wurtzite BeO containing 16.7 at.% magnesium relative to total cations (0 GPa, Be$_{40}$Mg$_{8}$O$_{48}$ quasirandom supercell, single configuration) was studied in LDA (remark: not checked against measurements), where its longitudinal wave velocity along the c axis at constant electric displacement equals 11.05 km/s.

Within HSE06, hexagonal wurtzite ZnO (variable-cell relaxation to zero stress) (remark: not checked against measurements) is found to have a longitudinal wave velocity along the c axis at constant electric displacement of 6.46 km/s.

wurtzite AlN with Sr on 4.17% of the cation sites and Sn on 4.17% of the cation sites (stress-free, one quasi-random Al44Sr2Sn2N48 cell) was studied in PBEsol, where its longitudinal wave velocity along the c axis at constant electric displacement equals 9.81 km/s.

Within PBEsol, wurtzite GaN with Sr on 4.17% of the cation sites and Zr on 4.17% of the cation sites (stress-free, one quasi-random Ga44Sr2Zr2N48 cell) (remark: not checked against measurements) is found to have a longitudinal wave velocity along the c axis at constant electric displacement of 7.38 km/s.

Within r2SCAN, wurtzite Al$_{0.83}$Sc$_{0.17}$N containing 2.08 at.% indium relative to total cations (0 GPa, Al$_{39}$Sc$_{8}$InN$_{48}$ quasirandom supercell, single configuration) is found to have a longitudinal wave velocity along the c axis at constant electric displacement of 9.73 km/s.

Within r2SCAN+rVV10, wurtzite AlN alloyed with B and Gd at 4.17% and 4.17% of the cation sites, respectively (0 GPa, Al$_{44}$B$_{2}$Gd$_{2}$N$_{48}$ quasirandom supercell, single configuration) is found to have a longitudinal wave velocity along the c axis at constant electric displacement of 10.41 km/s.

Within r2SCAN, wurtzite GaN containing 25 at.% dysprosium relative to total cations (0 GPa, Ga$_{36}$Dy$_{12}$N$_{48}$ quasirandom supercell, single configuration) (remark: not checked against measurements) is found to have a longitudinal wave velocity along the c axis at constant electric displacement of 6.24 km/s.

Within r2SCAN, wurtzite AlN alloyed with Ca and Sn at 8.33% and 8.33% of the cation sites, respectively (0 GPa, Al$_{40}$Ca$_{4}$Sn$_{4}$N$_{48}$ quasirandom supercell, single configuration) is found to have a longitudinal wave velocity along the c axis at constant electric displacement of 9.61 km/s.

wurtzite ZnO with Be on 25% of the cation sites ((0001) film at +1% biaxial strain, one quasi-random Zn36Be12O48 cell) was studied in PBEsol (remark: not checked against measurements), where its longitudinal wave velocity along the c axis at constant electric displacement equals 6.78 km/s.

wurtzite ZnO with Ca on 25% of the cation sites ((0001) film at -1% biaxial strain, one quasi-random Zn36Ca12O48 cell) was studied in r2SCAN+rVV10 (remark: not checked against measurements), where its longitudinal wave velocity along the c axis at constant electric displacement equals 6.03 km/s.

wurtzite AlN containing 16.7 at.% lanthanum relative to total cations ((0001)-oriented film at -1% biaxial strain, single Al$_{40}$La$_{8}$N$_{48}$ special quasirandom structure) was studied in LDA (remark: not checked against measurements), where its longitudinal wave velocity along the c axis at constant electric displacement equals 8.69 km/s.

Within r2SCAN+rVV10, wurtzite GaN alloyed with Mg and Ti at 8.33% and 8.33% of the cation sites, respectively ((0001)-oriented film at +2% biaxial strain, single Ga$_{40}$Mg$_{4}$Ti$_{4}$N$_{48}$ special quasirandom structure) (remark: not checked against measurements) is found to have a longitudinal wave velocity along the c axis at constant electric displacement of 7.58 km/s.

Within LDA, wurtzite Al$_{0.75}$Sc$_{0.25}$N containing 8.33 at.% lanthanum relative to total cations ((0001)-oriented film at -2% biaxial strain, single Al$_{32}$Sc$_{12}$La$_{4}$N$_{48}$ special quasirandom structure) (remark: not checked against measurements) is found to have a longitudinal wave velocity along the c axis at constant electric displacement of 8.46 km/s.

Within r2SCAN+rVV10, wurtzite Al$_{0.75}$Sc$_{0.25}$N containing 8.33 at.% yttrium relative to total cations ((0001)-oriented film at -3% biaxial strain, single Al$_{32}$Sc$_{12}$Y$_{4}$N$_{48}$ special quasirandom structure) (remark: not checked against measurements) is found to have a longitudinal wave velocity along the c axis at constant electric displacement of 9.13 km/s.

wurtzite Al$_{0.67}$Sc$_{0.33}$N containing 16.7 at.% gadolinium relative to total cations (0 GPa, Al$_{24}$Sc$_{16}$Gd$_{8}$N$_{48}$ quasirandom supercell, single configuration) was studied in LDA, where its longitudinal wave velocity along the c axis at constant electric displacement equals 7.00 km/s.

Within LDA, wurtzite GaN with Mg on 4.17% of the cation sites and Zr on 4.17% of the cation sites (stress-free, one quasi-random Ga44Mg2Zr2N48 cell) (remark: not checked against measurements) is found to have a longitudinal wave velocity along the c axis at constant electric displacement of 7.84 km/s.

Within HSE06, wurtzite ZnO containing 8.33 at.% beryllium relative to total cations (0 GPa, Zn$_{44}$Be$_{4}$O$_{48}$ quasirandom supercell, single configuration) (remark: not checked against measurements) is found to have a longitudinal wave velocity along the c axis at constant electric displacement of 6.63 km/s.

Within r2SCAN, wurtzite AlN alloyed with Ca and V at 4.17% and 2.08% of the cation sites, respectively (0 GPa, Al$_{45}$Ca$_{2}$VN$_{48}$ quasirandom supercell, single configuration) is found to have a longitudinal wave velocity along the c axis at constant electric displacement of 10.62 km/s.

wurtzite GaN with Sr on 12.5% of the cation sites and Ti on 12.5% of the cation sites (stress-free, one quasi-random Ga36Sr6Ti6N48 cell) was studied in LDA (remark: not checked against measurements), where its longitudinal wave velocity along the c axis at constant electric displacement equals 7.07 km/s.

Within r2SCAN, wurtzite Al$_{0.67}$Sc$_{0.33}$N containing 8.33 at.% lanthanum relative to total cations ((0001)-oriented film at -1% biaxial strain, single Al$_{28}$Sc$_{16}$La$_{4}$N$_{48}$ special quasirandom structure) (remark: not checked against measurements) is found to have a longitudinal wave velocity along the c axis at constant electric displacement of 8.26 km/s.

Within PBEsol, wurtzite GaN alloyed with Ca and Ti at 8.33% and 8.33% of the cation sites, respectively ((0001)-oriented film at +2% biaxial strain, single Ga$_{40}$Ca$_{4}$Ti$_{4}$N$_{48}$ special quasirandom structure) (remark: not checked against measurements) is found to have a longitudinal wave velocity along the c axis at constant electric displacement of 7.11 km/s.

wurtzite ZnO with Mg on 16.7% of the cation sites ((0001) film at +3% biaxial strain, one quasi-random Zn40Mg8O48 cell) was studied in PBEsol (remark: not checked against measurements), where its longitudinal wave velocity along the c axis at constant electric displacement equals 5.87 km/s.

Within PBEsol, wurtzite GaN alloyed with Li and Ta at 8.33% and 8.33% of the cation sites, respectively (0 GPa, Ga$_{40}$Li$_{4}$Ta$_{4}$N$_{48}$ quasirandom supercell, single configuration) (remark: not checked against measurements) is found to have a longitudinal wave velocity along the c axis at constant electric displacement of 6.65 km/s.

wurtzite GaN with Sc on 41.7% of the cation sites ((0001) film at +3% biaxial strain, one quasi-random Ga28Sc20N48 cell) was studied in LDA (remark: not checked against measurements), where its longitudinal wave velocity along the c axis at constant electric displacement equals 6.54 km/s.